At the DFT (PBEsol) level, the band of the O-C stretch of CH3 bonded to O (mixed with the bend of OH bonded to Hf and Si; the lower in wavenumber of 2 such; one mode per cell) at the reacting site after the step O-Hf(OMe)3* + H2S → O-Hf(OMe)2(SH)* + MeOH (earlier: Hf(OMe)4 monomer binds at O-H and loses OMe as MeOH) on hydroxylated α-cristobalite SiO2(101) (single silanols, 4.9 OH/nm²) (1.6 nm² cell) (remark: not checked against measurements; the product may have lower forms; rough, from few k-points) shows an in-plane IR intensity per cell (x + y) of 240 km/mol.
According to r2SCAN+rVV10, a T-phase (P42/nmc) Hf0.5Zr0.5O2 (001) film with 6 layers of metal ions and vacuum on both sides (indexed on a 3.6 × 3.6 × 5.2 Å cell, Hf and Zr in alternate planes, with 1 × (O added as a peroxide) on each face per 26 Å² cell) (remark: not checked against measurements; the bare film is only metastable; it may have no barrier to the lower form; only metastable) has an energy to add oxygen from O2 to the adsorbate-free film as peroxide, per added atom (negative if downhill) of -0.072 eV and an ionization potential change ΔI compared with the bare slab (bulk valence band top to vacuum level, both faces averaged) of -0.02 eV.
At the r2SCAN+rVV10 level, antipolar orthorhombic Pbca ZrO2 with a barium cation fraction of 6.25% and a compensating oxygen-vacancy concentration of 3.12% of O sites (clamped to the polar phase's (111) plane at 0% biaxial strain, in its own lowest orientation, one quasi-random Zr30Ba2O62 cell) shows an average QTAIM atomic charge of Ba of 1.54 e, an average QTAIM atomic charge of Zr of 2.68 e and an average QTAIM atomic charge of O of -1.34 e.
At the r2SCAN+rVV10 level, P21/c HfO2 with 3.12% of the cations replaced by Mg and 6.25% by Nb (stress-free, one quasi-random Hf29Nb2MgO64 cell) shows a mean static relative permittivity at constant strain of 18.3, a lowest principal static dielectric constant at constant strain of 14.8, an intermediate principal static dielectric constant at constant strain of 19.1 and a greatest principal value of the static relative permittivity tensor at zero strain change of 20.8.
At the HSE06 hybrid DFT level, missing O atom near the interface of amorphous HfO2 with amorphous Al2O3 (1.9 Å into the amorphous HfO2 from interface 1, at a site bonded to 3 Hf) (remark: one site in one model; shallow levels aren't counted; the defect moves or rebonds away from this site; a lower structure may be missing) shows a stable defect charge at EF − EV = 0, with EV that of a-HfO2 of 2 e and a stable charge state at the CBM of amorphous HfO2 of -2 e.
At the r2SCAN ΔSCF level, Mg on B's site next to O on N's site in BN [F-43m] (charge 0, atom: O with 3 B at 1.58 Å and 1 Mg at 1.81 Å, part of the defect) (remark: such values missed their lab check) shows an O 1s XPS chemical shift vs. O on the N site (q = +1) of -0.94 eV, an initial-state component of the O 1s XPS chemical shift, referenced to oxygen substituting for nitrogen in the +1 charge state of -1.42 eV and a final-state contribution to the O 1s core-level shift relative to O on the N site in charge state +1 of 0.48 eV.
According to RPBE//rev-vdW-DF2, the gas-to-solid reaction forming one Al3Ta(s) from TaI5(g) and 3 Al(CH3)3(g), with 2 C2H6(g) and 5 CH3I(g) as by-products (remark: this method missed its lab check, putting depositions too far uphill) has a ΔE_elec of reaction of 0.92 eV, a free energy change of the reaction at 200 °C, 1 bar of each gas of 0.15 eV, a free energy change of the reaction at 300 °C, 1 bar of each gas of -0.03 eV and a free energy change of the reaction at 400 °C, 1 bar of each gas of -0.21 eV.
According to B2GP-PLYP-D3(BJ)//ωB97X-D3(BJ), the gas-phase ion-pair formation e⁻ + MgCp2(OH2) → MgCp2⁻ + H2O⁺ + e⁻ (remark: not checked against measurements) has a minimum energy thermochemically required for the reaction at 0 K of 13.03 eV.
According to r2SCAN+rVV10, aniline adsorbed on GaAs(100)-(2×2), ending in As dimers with one H each (coverage 0.78 per nm², intact) has an energy cost of deforming the surface to its adsorbed geometry of 0.01 eV, an adsorbate deformation energy of 0.00 eV, a ΔE_int of the deformed adsorbate and slab of -0.56 eV and a non-local van der Waals contribution to the adsorption energy of -0.32 eV.
At the rev-vdW-DF2 level, the reaction Ni(dmap)2* → Ni(dmap)* + dmap* on Al-terminated Ni2Al3(10-11) (dmap: 1-dimethylamino-2-propoxide) (remark: this method missed its lab check) shows a forward barrier Ea,fwd, referenced to the adsorbed reactant of 0.33 eV and a transition-state energy referenced to the vapour-phase reactant of -5.06 eV.
At the HSE06 hybrid DFT level, Si on Ga's site with added H near the interface of pseudomorphic Al0.25Ga0.75N on GaN(0001) (4.2 Å into the Al0.25Ga0.75N from interface 1, the Ga face, (0001), of GaN against Al0.25Ga0.75N) (remark: one site in one model; shallow levels aren't counted; the passivant doesn't stay bonded at the defect; its depth differs with its charge) shows an energetically favoured charge state with EF at the top of the GaN valence band of 2 e and a stable charge state at the CBM of GaN of 0.00 e.
According to HISS + transition-state theory with a kT/h prefactor, a silicon dangling bond back-bonded to three oxygen atoms near the interface of SiO2 with Si(001) (3.1 Å into the amorphous SiO2 from interface 1, total charge 0, reaction: Si-H + H2O → Si-OH + H2) (remark: one path at one site in one model; not checked against measurements) has a lg(kf/s⁻¹), ZPE-corrected, at 125 °C of -9.0, a lg(kf/s⁻¹), ZPE-corrected, at 400 °C of 0.2, a decadic logarithm of the ZPVE-corrected rate constant of the reverse reaction in s⁻¹ at 125 °C of -20.8 and a decadic logarithm of the ZPVE-corrected rate constant of the reverse reaction in s⁻¹ at 400 °C of -6.8.
At the PBE0-D3(BJ) on r2SCAN+rVV10 geometries level, the reaction Si-N + HCl → Si-Cl + H-N of one molecule with one Si-N bond in amorphous phase of Si4O5N2 (at one 1.73 Å bond picked as typical, with the attacked Si bonded to 2 O and 2 N, and the leaving N to 3 Si at angles of 107° and 129° to the bond) (remark: not checked against measurements; a learned potential made the glass) shows an E(pre-reaction complex) − E(empty glass) − E(free molecule) of -0.46 eV.
According to r2SCAN meta-GGA, a Ga atom (bonded to 4 O; 3.62 Å from the defect) at an O vacancy with one H 2.2 Å away (charge -1; as H on metal; the missing O was bonded to 2 In and 1 Zn; the metals nearest to the vacant site are Zn at 1.7 Å, In at 2.0 Å, In at 2.4 Å, Zn at 2.9 Å and Ga at 3.5 Å) in non-crystalline In–Ga–Zn oxide with [In]:[Ga]:[Zn] = 2:1:2 (remark: not checked against measurements; a learned potential made the glass; metals trap two of the electrons, and in HSE06 such forms are almost never as stable as charge +1; without the cell's charged background, about 0.2 eV higher per unit of positive charge; with the core hole its sign may differ) has an initial-state chemical shift of the Ga 1s binding energy from its mean in the defect-free film of -0.10 eV and an initial-state chemical shift of the Ga 1s XPS binding energy from the same atom's defect-free value of -0.08 eV.
At the r2SCAN meta-GGA level, an O atom (bonded to 3 In and 1 Zn; 3.51 Å from the defect) at interstitial H (charge -1; as a hydroxyl; nearest metals In at 2.4 Å, In at 2.5 Å, Zn at 2.6 Å, In at 2.7 Å and In at 2.8 Å) in amorphous In-Zn oxide (In:Zn = 2:1) (remark: such values missed their lab check; a learned potential made the glass; it may ionize in a larger cell; metals trap two of the electrons, and in HSE06 such forms are almost never as stable as charge +1; includes a lasting rearrangement of the glass) shows a ¹⁷O quadrupole coupling constant (C_Q) of 1.36 MHz and a ηQ of 0.68.
At the harmonic transition-state theory on RPBE//rev-vdW-DF2 level, the bond-breaking step HCOOH* → COOH* + hydrogen adatom on ruthenium (10-15) with a preadsorbed C2H5 density of 5.9 nm⁻² (1.35 nm² cell) (remark: the layer rearranges into a higher form than its reference, and a lower one may exist; the layer has a lower arrangement that the search missed; the search may have missed a lower arrangement of the layer; the reactant is unbound in this method, so this means little) shows a log10 of the forward rate constant in s⁻¹ at 200 °C of 3.1, a log10 of the forward rate constant in s⁻¹ at 300 °C of 4.7 and a log10 of the forward rate constant in s⁻¹ at 400 °C of 5.9.
According to HSE06//r2SCAN+rVV10, a single Hf adatom on Si(100)-(2×1), with one Cl on each dimer atom (remark: the same calculation in r2SCAN+rVV10 missed its lab check on barriers; the adatom is metastable, as it's lower once it enters or rearranges the surface; it may sink or react before it hops; it lies within the top layers, so is no ordinary adatom; probably depends on the cell's size; assumes that the spin changes freely along the path) has a hopping barrier along the easiest diffusion direction of 0.120 eV.
According to r2SCAN meta-GGA, the F-43m GaAs host with manganese incorporated at 3.12% of the gallium lattice positions (6.9×10²⁰ cm⁻³) (periodic array of neutral dopants, at the undoped r2SCAN lattice, site symmetry -43m) (remark: the same calculation in HSE06 missed its lab check) has an effect of spin-orbit interaction on the optical effective mass m*_opt (pure host, rigid bands, equal hole count) of 23 %.
According to HSE06 on r2SCAN geometries, Ge interstitial in a-Zr2Al2O7 (charge +2, mean over cells) (remark: not checked against measurements; a learned potential made the glass; a lower path may be missing) has a migration barrier over 10 Å from the lowest-energy site of 2.93 eV.
At the G0W0@ωB97X-D3(BJ)//ωB97X-D3(BJ) level, gaseous Zn(dmp)2 (name: bis(3-dimethylaminopropyl)zinc) (remark: not checked against measurements) shows a binding energy of occupied level 8, counted from the highest, with levels of like energy grouped of 12.6 eV, a binding energy of occupied level 9, counted from the highest, with levels of like energy grouped of 13.3 eV, a binding energy of occupied level 10, counted from the highest, with levels of like energy grouped of 13.8 eV, a binding energy of occupied level 11, counted from the highest, with levels of like energy grouped of 13.9 eV, a binding energy of occupied level 12, counted from the highest, with levels of like energy grouped of 14.1 eV and a binding energy of occupied level 13, counted from the highest, with levels of like energy grouped of 14.2 eV.
According to RPBE on PBEsol geometries, Cr_W at a ⟨100⟩-type edge dislocation in W [Im-3m] (Burgers vector ⟨100⟩, line along ⟨011⟩, glide plane (011), one defect per 8.9 Å of line) (remark: the same calculation in r2SCAN missed its lab check) has a dislocation binding energy Eb (Eb > 0 means attraction) of 1.30 eV.
According to PBEsol ΔSCF on r2SCAN geometries, the (Al_{Si}–N_{C}) defect complex in 4H-SiC [P63mc] (4H polytype, charge 0, on the Si site with 4 C at 1.88 to 1.89 Å and the C site with 4 Si at 1.88 to 1.90 Å, atom: C with 3 Si at 1.84 to 1.86 Å and 1 Al at 1.96 Å, 2.0 Å from the defect) (remark: such values missed their lab check) has a C 1s BE shift referenced to the same crystallographic site in the pristine host of -0.57 eV and a C 1s core-level binding energy shift relative to the average over C sites in the perfect crystal of -0.60 eV.
At the PBE0-D3(BJ)/SMD//B3LYP-D4 level, the oxidation of Si(OH)3-GeH3 (cluster model of SiGe) at the Si-Ge bond by CH₃CO₃H in the presence of HF in water (3 further explicit waters, etchant at 1 mol/L, its parts already together, multistep oxidation) (remark: this method missed its lab check; ωB97M-V's barriers for Ge and SiGe are far above those from measured etch rates) shows a Gibbs free energy of activation ΔG‡ at 25 °C for the greatest climb from the reactants or any previously reached minimum of 73.5 kJ/mol and a log10 of the Eyring rate constant per bond (s⁻¹) at 25 °C and 1 M preassociated etchant of -0.1.
At the rev-vdW-DF2//r2SCAN+rVV10 level, the reaction HCl(g) → HCl(surface, split or whole) on initially clean TiO2-terminated tetragonal SrTiO3(001) slab with 7.4 HCl per square nanometre adsorbed (1.21 nm² cell) (remark: not checked against measurements; a rebuilt layer, which a real surface needn't reach) shows an avg. reaction energy, zero to current coverage of -1.36 eV and a mean energy change of the reaction on going from 5.0 nm⁻² to this coverage of -1.00 eV.